Computed values

1. bare W(110), reaction [C5H7O2]* + HfCp(NMe2)3 → NMe2* + [C5H7O2]Hf(C5H5)(NMe2)2* (HfCp(NMe2)3 = (cyclopentadienyl)tris(dimethylamido)hafnium) at a full inhibitor layer of acetylacetone (enol) (bound by Hacac → C5H7O2* + ½ H2; 2.7 per nm²), 1.48 nm² cell, gas at 10 Pa: transition-state theory on r2SCAN+rVV10 (remark: not checked against measurements; from a constrained structure, not a true saddle; the final products' energy is unknown; with estimated vibrations) base-10 logarithm of the per-site net rate in s⁻¹ at 150 °C, assuming no competing reactions -52.0, base-10 logarithm of the per-site net rate in s⁻¹ at 250 °C, assuming no competing reactions -43.4, base-10 logarithm of the per-site net rate in s⁻¹ at 350 °C, assuming no competing reactions -37.6
2. amorphous SiO2 with 4.1 OH per nm², reaction O-H* + Ru(EtCp)2 → O-Ru(EtCp)* + EtCpH (Ru(EtCp)2 = bis(ethylcyclopentadienyl)ruthenium) at a full inhibitor layer of CF3COOH (bound by CF3COOH + OH* → C2O2F3* + H2O; 3.4 per nm²), 1.45 nm² cell, gas at 10 Pa: transition-state theory on HSE06-D3(BJ)//r2SCAN+rVV10 (remark: not checked against measurements; a higher saddle may lie on the way; crowded by its periodic images; from a constrained structure, not a true saddle; one patch of a glass that a learned potential made; the separated products may be too high; the slab has a lower form; with estimated vibrations) base-10 logarithm of the per-site net rate in s⁻¹ at 150 °C, assuming no competing reactions -44.4, base-10 logarithm of the per-site net rate in s⁻¹ at 250 °C, assuming no competing reactions -36.5, base-10 logarithm of the per-site net rate in s⁻¹ at 350 °C, assuming no competing reactions -31.2